Computed values

Si(110)–SiO2 interface, Si dangling bond (backed by two O and one Si) with Sb in place of the Si (charge 0; 1.7 Å into the amorphous SiO2 from the interface; nearest its centre are Sb at 0.0 Å, O at 1.9 Å and O at 1.9 Å) in a stack
functional: PBEsol on HSE06 geometries
remark: atoms' shifts narrowly missed their lab check; one small model of the interface
mean initial-state O 1s core-electron binding energy shift (ΔCEBE) induced by the defect on 2 atoms lying 1.9 Å from its centre: -0.34 eV
initial-state Si 2p binding energy shift due to the defect, for a single atom 2.6 Å from the defect centre: 0.12 eV
initial-state O 1s binding energy shift due to the defect, for a single atom 3.2 Å from the defect centre: 0.13 eV
initial-state O 1s binding energy shift due to the defect, for a single atom 3.3 Å from the defect centre: 0.14 eV
mean initial-state Si 2p core-electron binding energy shift (ΔCEBE) induced by the defect on 2 atoms lying 3.4 Å from its centre: -0.25 eV
initial-state O 1s binding energy shift due to the defect, for a single atom 3.5 Å from the defect centre: 0.10 eV